First-principles data

r2SCAN with HSE06 band edges predicts that the point defect Hᵢ in cuprite (copper(I) oxide) (remark: spin-orbit coupling matters here, and is left out) has a trap level Et − Ev (+/0) of 0.89 eV and a trap depth Ec − Et (+/0) of 1.15 eV.
DD-RSH-CAM predicts that the point defect Pb(Al) in YAl₃N₄ [Cm] (alloy with ordered site occupancy, 2a crystallographic site with 4 adjacent nitrogen atoms, 1.96 Å away on average) (remark: spin-orbit coupling matters here, and is left out; a charge may not be stable; this method missed its lab check) has a trap level Et − Ev (2-/3-) of 4.10 eV and a trap depth Ec − Et (2-/3-) of 0.16 eV.
HSE06 predicts that the point defect Nb(As) in α-arsenic selenide (site 4e (3 × Se, mean bond length 2.43 Å)) (remark: less sure for a partly filled d or f shell) has a trap level Et − Ev (2+/+) of 0.41 eV, a trap depth Ec − Et (2+/+) of 1.62 eV, a trap level Et − Ev (+/0) of 0.87 eV and a trap depth Ec − Et (+/0) of 1.16 eV.
r²SCAN predicts that the point defect Li(C) in cubic diamond (carbon) (μ_tot(q = 0) = 3 μB, μ_tot(q = -1) = 2 μB) (remark: the spin is unsure; this method missed its lab check) has a trap level Et − Ev (0/-) of 1.88 eV and a trap depth Ec − Et (0/-) of 2.48 eV.
r²SCAN gives the V(O)-Ba(Hf) complex in monoclinic hafnia [P2₁/c] (O site in a shell of 3 Hf, mean radius 2.08 Å, charge states 0 and -1 with net moments of 0 μB and 1 μB respectively) (remark: this method missed its lab check) a trap level Et − Ev (0/-) of 3.90 eV and a trap depth Ec − Et (0/-) of 0.68 eV.
HSE06 predicts that the point defect Co(Sr) in cubic perovskite STO (remark: not converged with the cell's size; less sure for a partly filled d or f shell; a charge may not be stable; the host's gap is unsure; this method missed its lab check) has a trap level Et − Ev (3+/2+) of 0.09 eV and a trap depth Ec − Et (3+/2+) of 3.24 eV.
DD-PBE0 on r2SCAN geometries gives a single La impurity atom in low-density glassy SiO₂ (averaged over the lowest-energy site in each cell) (remark: not checked against measurements; the glass is a bond-switching model) a trap level Et − Ev (2+/+) of 5.14 eV and a trap level Et − Ev (+/0) of 8.10 eV.
HISS predicts that the point defect Co(Hf) in hafnium orthosilicate [I4₁/amd] (μ_tot(q = -1) = 4 μB, μ_tot(q = -2) = 3 μB) (remark: this method missed its lab check) has a trap level Et − Ev (-/2-) of 2.77 eV and a trap depth Ec − Et (-/2-) of 5.44 eV.
G0W0@r2SCAN + r2SCAN relaxation energies predicts that Rh on Hf's site in HfZrO4 [P21] (an ordered alloy) (remark: less sure for a partly filled d or f shell; the host's gap may be too narrow; not converged with the cell's size; not checked against measurements) has a trap level Et − Ev (0/-) of 2.08 eV, a trap level Et − Ev (-/2-) of 3.71 eV and a trap level Et − Ev (2-/3-) of 4.24 eV.
G0W0@r2SCAN + r2SCAN relaxation energies gives the point defect Sb(Zn) in sphalerite (zinc sulphide) (remark: the host's gap may be too narrow; not converged with the cell's size; not checked against measurements) a trap level Et − Ev (2+/+) of 0.72 eV, a trap level Et − Ev (+/0) of 2.47 eV and a trap level Et − Ev (0/-) of 3.24 eV.
r²SCAN gives the point defect Mo(Sn) in rutile stannic oxide [P4₂/mnm] (lowest-energy configuration for each charge state) (remark: one charge would lose its carrier to a band; not checked against measurements) a trap level Et − Ev (+/0) of 2.01 eV, a rate of change with pressure of ET − EV for the (+1/0) level of 16 meV/GPa and a pressure coefficient of EC − ε(+1/0) of 37 meV/GPa.
DD-r2SCAN predicts that the V(O)-F(O) complex in quartz (silicon dioxide) [P3₂21] (net magnetization 0 μB (q = +3), 1 μB (q = +2), metastable geometry for q = +2) (remark: one charge is never the lowest (negative U); the pair isn't bound at some charges; an unsure charge correction) has a trap level Et − Ev (3+/2+) of 4.78 eV and a trap depth Ec − Et (3+/2+) of 5.80 eV.
HSE06 gives In_Se in free-standing monolayer 1T-PtSe₂ (remark: such values missed their lab check) a trap level Et − Ev (+/0) of 0.48 eV, a trap depth Ec − Et (+/0) of 1.50 eV, an ε(+1/0) vs. vacuum of -5.65 eV, a trap level Et − Ev (0/-) of 1.27 eV, a trap depth Ec − Et (0/-) of 0.71 eV and an ε(0/-1) vs. vacuum of -4.86 eV.
DD-RSH-CAM gives the point defect Ptᵢ in cristobalite-like germanium diselenide [I-42d] (remark: a lower state may be missing; spin-orbit coupling matters here, and is left out; less sure for a partly filled d or f shell; this method missed its lab check) a trap level Et − Ev (2+/+) of 0.40 eV, a trap depth Ec − Et (2+/+) of 2.45 eV, a trap level Et − Ev (+/0) of 1.02 eV, a trap depth Ec − Et (+/0) of 1.83 eV, a trap level Et − Ev (0/2-) of 2.16 eV and a trap depth Ec − Et (0/2-) of 0.69 eV.
HSE06 gives the point defect Pd(Ge) in germanium (lowest-energy configuration for each charge state) (remark: the spin is unsure) a trap level Et − Ev (+/0) of 0.07 eV, a rate of change with pressure of ET − EV for the (+1/0) level of -9 meV/GPa and a pressure coefficient of EC − ε(+1/0) of 59 meV/GPa.
r2SCAN+rVV10 gives interstitial Ru inside the layer in free-standing monolayer 2H-WS2 (remark: the same atoms are lower as another defect; its charges may be different centres; such values missed their lab check) a trap level Et − Ev (+/0) of 0.36 eV, a trap depth Ec − Et (+/0) of 1.61 eV, an ε(+1/0) vs. vacuum of -5.59 eV, a trap level Et − Ev (0/-) of 2.29 eV, a trap depth Ec − Et (0/-) of -0.32 eV and an ε(0/-1) vs. vacuum of -3.66 eV.